Compound & Symmetry & System & Theory & Result \\
\hline
molybdenum nickel silicide (MoNi2Si2) & P4/mbm, No. 127 & neutral Ni(Mo) center, 30 atoms per supercell & DFT-r2SCAN & electronic DOS in a window of about ±0.4 eV centered on the Fermi energy 0.273 states/eV per atom \\
Ta-Nb-Ru-Cu compound Ta2NbRu2Cu & P4mm, No. 99 & (110) surface, slab thickness = 8.5 Å & HSE12s & electronic DOS in a window of about ±0.2 eV centered on the Fermi energy 0.500 states/eV per atom \\
Li2CdSiTe4 & I-42m & - & DFT-r2SCAN & mean atomic volume 30.6 A^3/atom \\
Fr3TeSe & P3 & neutral Fr vacancy (site 2 of 2), 30-atom cell, from the pure elements & DFT-r2SCAN & E_form 2.60 eV \\